DFT results

[PW91] GeBiSbTe₃Se, 2D slab (remark: doubtful: it includes the strain energy of another functional's geometry): alloy formation energy referenced to the corresponding GeBiSbTe₄ and GeBiSbSe₄ sheets = 3.412 meV/atom